DFT results

According to r²SCAN, tetragonal Rh₄Ga₃Si (I4/mmm, No. 139) has an optical dielectric constant (real part, 633 nm) of 2.1 and an imaginary part of the dielectric function at 633 nm of 14. According to r²SCAN, YNi2Ge2 (P4/nmm) has an optical dielectric constant (real part, 633 nm) of -3.9 and an imaginary part of the dielectric function at 633 nm of 11.